DFT results

When orthorhombic Sm2MgGe2 (Cmmm, no. 65) is calculated with r2SCAN meta-GGA, the calculated density is 6.61 g/cm3, the signed distance to the hull of all other phases (positive above) is 48 meV atom⁻¹ and the total DOS at the Fermi energy is 0.49 per eV per atom.

We ran r2SCAN meta-GGA on tetragonal Y2NbVO8 (I-4, no. 82) and found that its calculated density is 5.13 g/cm3, its signed distance to the hull of all other phases (positive above) is 20 meV atom⁻¹ and its E_coh is 6.86 eV per atom.

When orthorhombic Al4SiC4 (Pnnm, no. 58) is calculated with r2SCAN meta-GGA, the calculated density is 3.05 g/cm3 and the E_coh is 5.71 eV per atom. Measurements on Al4SiC4 (hexagonal, P63mc) find a density of 3.03 g/cm³.

When orthorhombic SrCa2O3 (Fddd, no. 70) is calculated with r2SCAN meta-GGA, the calculated density is 4.01 g/cm3, the signed distance to the hull of all other phases (positive above) is 27 meV atom⁻¹ and the E_coh is 5.52 eV per atom.

When triclinic La7Mg5Hf3TaO24 (P1, no. 1) is calculated with revTPSS, the calculated density is 7.03 g/cm3.

We ran r2SCAN meta-GGA on orthorhombic SrLuCuS3 (Cmcm, no. 63) and found that its calculated density is 5.55 g/cm3, its signed distance to the hull of all other phases (positive above) is -46 meV atom⁻¹ and its E_coh is 5.07 eV per atom.

When monoclinic CuAu (C2/m, no. 12) is calculated with r2SCAN meta-GGA, the calculated density is 14.82 g/cm3, the E_coh is 3.69 eV per atom and the total DOS at the Fermi energy is 0.259 per eV per atom. In the lab, CuAu (tetra-auricupride, P4/mmm) shows a density of 15.03 g/cm³.

We ran r2SCAN meta-GGA on Ge3SiO8 (P3221) and found that its calculated density is 3.88 g/cm3, its signed distance to the hull of all other phases (positive above) is 51 meV atom⁻¹ and its E_coh is 5.32 eV per atom.

When monoclinic Ti5SbSe3 (Cm, no. 8) is calculated with r2SCAN+D3, the calculated density is 5.90 g/cm3, the signed distance to the hull of all other phases (positive above) is 62 meV atom⁻¹ and the total DOS at the Fermi energy is 0.64 per eV per atom.

When rhombohedral Ag6(TeO6)(O2) (R-3, no. 148) is calculated with r2SCAN meta-GGA, the calculated density is 7.20 g/cm3, the signed distance to the hull of all other phases (positive above) is 42 meV atom⁻¹ and the E_coh is 3.19 eV per atom.

When rhombohedral K3TlNbO3F3 (R3c, no. 161) is calculated with r2SCAN+rVV10, the calculated density is 4.41 g/cm3, the signed distance to the hull of all other phases (positive above) is 113 meV atom⁻¹ and the E_coh is 4.70 eV per atom.

We ran r2SCAN meta-GGA on huanzalaite (magnesium tungstate) and found that its calculated density is 6.89 g/cm3, its signed distance to the hull of all other phases (positive above) is -99 meV atom⁻¹ and its E_coh is 6.16 eV per atom. Experimentally, it has a density of 6.89 g/cm³.

We ran r2SCAN+rVV10 on tetragonal barium ditelluride (I4/mcm, no. 140) and found that its calculated density is 5.61 g/cm3, its signed distance to the hull of all other phases (positive above) is -7 meV atom⁻¹ and its E_coh is 3.82 eV per atom.

We ran r2SCAN+rVV10 on Cs2Cu2TiGeO6 (Cm) and found that its calculated density is 4.30 g/cm3, its signed distance to the hull of all other phases (positive above) is 56 meV atom⁻¹ and its E_coh is 4.92 eV per atom.

When rhombohedral ScAl7O12 (R-3, no. 148) is calculated with r2SCAN meta-GGA, the calculated density is 3.98 g/cm3, the signed distance to the hull of all other phases (positive above) is 36 meV atom⁻¹ and the E_coh is 6.50 eV per atom.

We ran r2SCAN meta-GGA on monoclinic LiCu3ZnSi2S7 (Cc, no. 9) and found that its calculated density is 3.56 g/cm3, its signed distance to the hull of all other phases (positive above) is 20 meV atom⁻¹ and its E_coh is 3.95 eV per atom.

When Sr2CdWO6 (P21/c) is calculated with r2SCAN+rVV10, the calculated density is 6.97 g/cm3, the signed distance to the hull of all other phases (positive above) is -10 meV atom⁻¹ and the E_coh is 5.76 eV per atom.

We ran r2SCAN meta-GGA on NiCuZnSn (F-43m) and found that its calculated density is 9.06 g/cm3, its signed distance to the hull of all other phases (positive above) is 138 meV atom⁻¹, its E_coh is 3.34 eV per atom and its total DOS at the Fermi energy is 0.24 per eV per atom.

When rhombohedral BaAc7Sb5Te2Se (R3m, no. 160) is calculated with r2SCAN+rVV10, the calculated density is 7.28 g/cm3, the signed distance to the hull of all other phases (positive above) is 7 meV atom⁻¹, the E_coh is 4.89 eV per atom and the total DOS at the Fermi energy is 0.30 per eV per atom.

When orthorhombic Pt2CuSi (Pnma, no. 62) is calculated with r2SCAN meta-GGA, the calculated density is 14.07 g/cm3, the signed distance to the hull of all other phases (positive above) is 111 meV atom⁻¹, the E_coh is 5.43 eV per atom and the total DOS at the Fermi energy is 0.31 per eV per atom.

When LiScRuTe (F-43m) is calculated with r2SCAN meta-GGA, the calculated density is 7.15 g/cm3, the signed distance to the hull of all other phases (positive above) is 345 meV atom⁻¹ and the E_coh is 4.16 eV per atom.

We ran r2SCAN+rVV10 on BaCuP (P63/mmc) and found that its calculated density is 5.58 g/cm3, its signed distance to the hull of all other phases (positive above) is -56 meV atom⁻¹, its E_coh is 4.20 eV per atom and its total DOS at the Fermi energy is 0.11 per eV per atom.

When orthorhombic Al18AsN17 (Pmc2_1, no. 26) is calculated with r2SCAN meta-GGA, the calculated density is 3.39 g/cm3, the signed distance to the hull of all other phases (positive above) is 80 meV atom⁻¹ and the E_coh is 5.63 eV per atom.

We ran r2SCAN meta-GGA on orthorhombic Ti6SiN4 (Cmcm, no. 63) and found that its calculated density is 5.05 g/cm3, its signed distance to the hull of all other phases (positive above) is 35 meV atom⁻¹, its E_coh is 6.33 eV per atom and its total DOS at the Fermi energy is 0.54 per eV per atom.

When monoclinic K2Zn2O3 (P2_1/c, no. 14) is calculated with r2SCAN meta-GGA, the calculated density is 4.12 g/cm3, the signed distance to the hull of all other phases (positive above) is 1 meV atom⁻¹ and the E_coh is 3.43 eV per atom.

When SnTaS3 (P1) is calculated with r2SCAN+rVV10, the calculated density is 5.93 g/cm3, the signed distance to the hull of all other phases (positive above) is 20 meV atom⁻¹, the E_coh is 5.13 eV per atom and the total DOS at the Fermi energy is 0.33 per eV per atom.

We ran r2SCAN meta-GGA on orthorhombic Li2Ca2SiTe (Pmc2_1, no. 26) and found that its calculated density is 2.98 g/cm3, its signed distance to the hull of all other phases (positive above) is 14 meV atom⁻¹ and its E_coh is 3.26 eV per atom.

We ran r2SCAN+D4 on GeSe (Pca21) and found that its calculated density is 5.11 g/cm3 and its signed distance to the hull of all other phases (positive above) is 35 meV atom⁻¹. As measured, GeSe (orthorhombic, Pnma) has a density of 5.6 g/cm³ (298 K).

When rhombohedral thallium arsenic selenide (R3m, no. 160) is calculated with r2SCAN+rVV10, the calculated density is 7.63 g/cm3 and the E_coh is 2.97 eV per atom. Experiment gives Tl3AsSe3 (R3m) a density of 7.83 g/cm³.

We ran DFT (PBEsol) on orthorhombic ZrCoSi (Pnma, no. 62) and found that its calculated density is 6.86 g/cm3, its signed distance to the hull of all other phases (positive above) is -48 meV atom⁻¹ and its total DOS at the Fermi energy is 0.70 per eV per atom.

When orthorhombic Sr3BSbN2 (P2_12_12_1, no. 19) is calculated with r2SCAN+rVV10, the calculated density is 4.26 g/cm3, the signed distance to the hull of all other phases (positive above) is 64 meV atom⁻¹ and the E_coh is 4.75 eV per atom.

We ran HSEsol on monoclinic Mg3Cd4Zn8SnSe16 (Pm, no. 6) and found that its calculated density is 5.07 g/cm3.